## ordered Hf0.5Zr0.5TiN (P21), 2 + 2 superlattice
PBE results
mean distance from Zr to its 3 nearest neighbours: 2.255 Å
mean distance from Hf to its 3 nearest neighbours: 2.239 Å